Computed values

At the r2SCAN with spin–orbit coupling level, Heusler LuPd2In (Fm-3m) (r2SCAN structure) shows a ρ₀ × λ, isotropic constant electron mean free path of 10.2 ×10⁻¹⁶ Ω m². At the r2SCAN-D4//ωB97X-D3(BJ) level, the gas-phase dissociative ionization e⁻ + IrO2H → Ir(O)H⁺ + O + 2 e⁻ (remark: not checked against measurements) shows a 0 K thermochemical threshold energy of 15.47 eV. At the r2SCAN+rVV10 level, one Cl2 molecule in organosilicate glass (SiCOH) with 25% of its bridges as Si-CH<sub>2</sub>-Si (Si<sub>32</sub>C<sub>16</sub>O<sub>48</sub>H<sub>32</sub> model) (bottleneck ring of one model cell (8 Si, 1 C, 7 O), center-to-nearest-atom distance 1.9 Å in the undisturbed glass, minimum contact distance 2.37 Å (Cl···H)) (remark: not checked against measurements; the glass is a bond-switching model; for the intact gas, which may also react with the glass; one of the path's saddles is unconfirmed, so the barrier may be too low) shows a permeation barrier (highest point on the lowest-barrier path through the glass, relative to the free gas) of 3.86 eV, a migration barrier from the lowest-energy site to the highest saddle point on the most favorable path through the glass of 4.38 eV and a ΔZPE (permeation barrier) of 0.05 eV. According to r2SCAN+rVV10 + transition-state theory with a kT/h prefactor, intact Hf–O bond near the amorphous HfO<sub>2</sub>/amorphous InGa<sub>3</sub>Zn<sub>2</sub>O<sub>8</sub> interface (3.0 Å into the amorphous HfO2 from interface 1, total charge 0, reaction: among the atoms of Hf-O + HF, a step that breaks O-Hf, O-H, O-Hf, O-Hf, Hf-O, Hf-O and Hf-F and forms Zn-O, O-Hf, O-Hf, O-Hf, O-Hf, O-Hf, O-H, Hf-F, Hf-O, Hf-F and Hf-O) (remark: one path at one site in one model; a more direct path may be much lower; may include a change elsewhere in the stack; more than one step, with one saddle converged; not checked against measurements) has an order of magnitude, log10(k/s⁻¹), of the forward rate with zero-point vibrational energy correction at 125 °C of -0.3, an order of magnitude, log10(k/s⁻¹), of the forward rate with zero-point vibrational energy correction at 400 °C of 5.3, a log10 of the ZPE-corrected reverse rate constant in s⁻¹ at 125 °C of -0.1 and a log10 of the ZPE-corrected reverse rate constant in s⁻¹ at 400 °C of 5.4. At the RPBE//rev-vdW-DF2 level, CC(O)O on Mo(321) (remark: the same calculation in rev-vdW-DF2 missed its lab check) shows a formation energy relative to CH<sub>4</sub>(g), H<sub>2</sub>O(g) and H<sub>2</sub>(g) of 2.20 eV. According to r2SCAN+rVV10, the reaction Hf(NMe2)4 → Hf(NMe2)3* + NMe2* (Hf(NMe2)4 = tetrakis(dimethylamido)hafnium) on clean (111) surface of platinum (supercell area of 1.07 nm²) (remark: this method missed its lab check on barriers; a higher saddle may lie on the way; crowded by its periodic images; its electronic state is in doubt) has a surface reaction barrier starting from the adsorbed state of 0.89 eV and an apparent activation energy relative to the separated reactants of -3.38 eV. At the HSE06 band edges on the r2SCAN+rVV10 line-up level, a shorted capacitor of polar (Pca21) Hf0.5Zr0.5O2 (001) between W(110) electrodes (8 cation planes thick, ordered alloy, bcc W strained to fit the film, abrupt single-domain model, polarization counted from cubic fluorite, with 1/6 O removed for each outermost cation at its top interface, polarized toward the top interface) (remark: this method missed its lab check) shows an electron injection barrier at the electrode from which the polarization points away of 2.04 eV, an E<sub>C</sub> − E<sub>F</sub> at the interface that the polarisation points towards of 2.18 eV, a hole barrier height for polarization directed away from the interface of 3.74 eV and a Φ<sub>p</sub> (P pointing toward the interface) of 3.60 eV. At the ωB97M-V//ωB97X-D3(BJ) level, the gas-phase dissociation GeH2(SMe2)⁺ → GeH(SMe2)⁺ + H (remark: not checked against measurements) shows a dissociation energy (T = 0 K) of 1.91 eV. At the PBE0-D3(BJ) level, gaseous YCp3(CO) shows a smallest Y-C interatomic distance, central atom to ligand of 2.477 Å, a largest Y-C separation between central Y and a ligand C of 2.724 Å, a q(Y) of the central atom, IAO of 1.05 e and a central-atom Y charge from Bader charge analysis of 1.92 e. According to r²SCAN, an O atom (bonded to 2 Ga and 1 Zn; 3.03 Å from the defect) at an O vacancy (charge 0; the missing O was bonded to 1 In, 1 Ga and 2 Zn; nearest metals Ga at 1.4 Å, Zn at 1.4 Å, In at 2.5 Å, Zn at 2.7 Å and Zn at 3.4 Å) in amorphous In-Ga-Zn oxide (In:Ga:Zn = 1:3:2) (remark: not checked against measurements; a learned potential made the glass; with the core hole its sign may differ) has an initial-state O 1s core-level shift (CLS) from the mean O binding energy in the defect-free film of 0.24 eV and an initial-state chemical shift of the O 1s XPS binding energy from the same atom's defect-free value of -0.33 eV. According to HSE06 ΔSCF on r2SCAN+rVV10 geometries, a surface O atom (bonded to Si, and to Si of the adsorbate; 0.8 Å below the adsorbate-free surface's top heavy atom) beside reacted Si(nPr)Cl3 (split into C3H7Cl2Si (on O) and Cl (on Si)) on surface of dried amorphous SiO<sub>2</sub>, with exposed Si atoms under strain and 1.4 free OH per square nanometre (adsorbed at a surface density of 0.69 × 10¹⁴ per cm²) (remark: its lab check passed, but had no case like this; one small patch, and a learned potential made the glass; the surface is metastable, as it has a lower form; other products may be lower) has an O 1s core-electron binding energy (CEBE) from the adsorbate-free substrate's vacuum level on a scale anchored to one measured line of 537.97 eV and a binding energy offset of the oxygen 1s photoemission peak from the substrate's own peak of -0.18 eV. According to ωB97M-V//ωB97X-D3(BJ), the dissociation of HfCl<sub>3</sub>(O<sub>2</sub>CH)⁺ into HfCl<sub>3</sub>⁺ and O<sub>2</sub>CH in the gas phase (remark: not checked against measurements) has a dissociation energy (T = 0 K) of 2.86 eV.